First-principles data

cyclo[CH2CH2CH2CH2CH2CH2CHCH] on Si-terminated PtSi(011) (axes b < a < c) was studied in r2SCAN+rVV10//rev-vdW-DF2 (remark: the same calculation in rev-vdW-DF2 missed its lab check on binding energies), where its harmonic Gibbs free energy of adsorption at 10 Pa and 200 °C equals -0.78 eV, its harmonic Gibbs free energy of adsorption at 10 Pa and 300 °C equals -0.49 eV and its harmonic Gibbs free energy of adsorption at 10 Pa and 400 °C equals -0.20 eV.
Within optB88-vdW//rev-vdW-DF2, TiCl4 on (131)-oriented C54 TiSi2 with a mixed Si/Ti terminating layer (crystal axes chosen so that a < b < c) (remark: the same calculation in rev-vdW-DF2 missed its lab check on binding energies) is found to have a harmonic Gibbs free energy of adsorption at 10 Pa and 200 °C of -1.91 eV, a harmonic Gibbs free energy of adsorption at 10 Pa and 300 °C of -1.64 eV and a harmonic Gibbs free energy of adsorption at 10 Pa and 400 °C of -1.38 eV.